Simulation summary

Calculations on TaIrGe (F-43m) with rSCAN yield a volume of 17.8 Å³/atom.

Calculations on GaAl2N3 (Immm) with PET-MAD-S 1.6 (machine-learned potential) yield a direction-averaged lattice contribution to the thermal conductivity at room temperature of 20.04 W m-1 K-1 and an average κL at room temperature (isotopically pure) of 20.17 W m-1 K-1.

With DFT (PBEsol), we obtain for Zr3VC2N2 (R-3m) (remark: not the ground state; doubtful) a volume of 11.4 Å³/atom.

With PET-OMAD-S (machine-learned potential), we obtain for indium monophosphide (InP) a bulk modulus B0 of 63 GPa. In experiments on it, the bulk modulus is 72.7 GPa.

With r2SCAN meta-GGA, we obtain for In6GaAlP8 (R3m) an electron band mass of 0.13 m_e.

Calculations on TiVTa2O8 (Imm2) with DFT (PBEsol) yield a bulk modulus B0 of 226 GPa.

Calculations on VNO2F6 (Cmmm) (at 1 GPa) with r2SCAN+D3(BJ)-ATM yield a volume of 11.8 Å³/atom.

With LMBJ, we obtain for pyroxene-type BiGaO3 (+1.5% biaxial strain in the (010) plane) a calculated direct band gap of 3.296 eV.